formula, space group, method, density [g/cm³], energy above competing phases [meV/atom], cohesive energy [eV/atom], states at Fermi level [per eV per atom]
orthorhombic Mn2Pd, "Cmmm, #65", r2SCAN meta-GGA, 8.09, 29, 3.85, 0.33